NbRu3 [P63/mmc] by MACE-MPA-0 (machine-learned potential) => energy of formation -0.1 eV per atom
Zn4S2TeSe [P2221], m/n superlattice, m = 2, n = 2 by HSE06 => calculated band gap 2.5 eV
CaMgSbI, 2D sheet, bilayer, 180° twist, I on top of Ca by PET-OMat-S+D3(BJ) (machine-learned potential) => binding energy of the two layers 0.205 J/m²
YHf2C3 [P-3m1] by PET-OMat-S (machine-learned potential) => energy of formation -0.7 eV per atom
monoclinic BaBiO3 [C2/m] by HSE06 => lattice constant a 10.61 Å, lattice constant b 6.138 Å, lattice constant c 6.185 Å, density 7.968 g/cm³, mean distance to the nearest neighbour 2.246 Å, β of the conventional cell 125.3 ° [expt.: a = 4.354 Å (perovskite, pseudo-cubic cell parameter of monoclinic crystal, powder x-ray diffraction, on the paper's own axes); BaBiO3 (orthorhombic): density 7.88 g/cm³]
PNBr2 [Cmc21] by HSE06+D3 => calculated band gap 4.8 eV
AgCuAuI4 [I-4] by PBEsol+D3(BJ) => density of states within about 0.4 eV of the Fermi level 0.720 states/eV per atom
BaCaPb [Pnma] by r²SCAN => lattice constant a 8.951 Å, lattice constant b 5.356 Å, lattice constant c 9.743 Å, density 5.469 g/cm³, mean distance to the nearest neighbour 3.394 Å, mean distance from Ca to its 4 nearest neighbours 3.302 Å
A15 Mo3Ge by r²SCAN => energy of formation -0.2 eV per atom [expt.: formation enthalpy -21 kJ/mol]
PdPtIn3Ga [Cmme], m/n superlattice, m = 1, n = 1 by PET-MAD-S 1.6 (machine-learned potential) => bulk modulus 89 GPa
V2InC [P63/mmc] by r²SCAN => density 7.159 g/cm³, mean distance to the nearest neighbour 2.250 Å, lattice constant a 3.009 Å, lattice constant c 13.54 Å, mean distance from In to its 12 nearest neighbours 2.958 Å
NaSrZnBi [F-43m] by r²SCAN => mean electron mass 0.22 electron masses
Zr2PtCo3Si2Ge2 [Pmm2], m/n superlattice, m = 1, n = 1 by HISS => density of states within about 0.4 eV of the Fermi level 0.285 states/eV per atom
InGaSe3 [R3m] by r²SCAN => mean electron mass 0.13 electron masses
Nb3S [Pm-3n] by AM05 => calculated band gap 0.0 eV
MgGeSbAs [I212121], m/n superlattice, m = 1, n = 1 by GLLB-SC => mean electron mass 0.09 electron masses
TiWRu6Al4 [Pmmm], 1 + 1 superlattice by r²SCAN => volume 14 Å³ per atom
BaAg2SbAs [I4mm], m/n superlattice, m = 3, n = 3 by r²SCAN => density 7.116 g/cm³, mean distance to the nearest neighbour 2.908 Å, lattice constant a 4.666 Å, lattice constant c 35.35 Å, mean distance from Sb to its 5 nearest neighbours 2.874 Å, mean distance from As to its 5 nearest neighbours 2.724 Å
Li4CaPbP2H2 [C2/m], m/n superlattice, m = 2, n = 2 by SevenNet-0 (machine-learned potential) => bulk modulus 42 GPa
Ru2Co2Cu2AlGa [P4mm], m/n superlattice, m = 2, n = 2 by r²SCAN (remark: doubtful) => volume 12 Å³ per atom
Pd5Pt5Ru2 [Pmma], m/n superlattice, m = 2, n = 2 by GAM => density of states within about 0.4 eV of the Fermi level 1.667 states/eV per atom
Ba2LiCuAs2 [Amm2], m/n superlattice, m = 2, n = 2 by PET-MAD-S 1.6 (machine-learned potential) => volume 30 Å³ per atom
Cu3In [P63/mmc] by SevenNet-0 (machine-learned potential) => volume 14 Å³ per atom
Ir4Rh [I4/m] by MS-B86bl => calculated band gap 0.0 eV